First-principles data

crystal  symmetry  system  method  N(E) within ~0.2 eV of EF [states/eV per atom]
Sn₇Y₃  Cmmm, No. 65  (100) face, film thickness 8.7 Å  HSE  0.265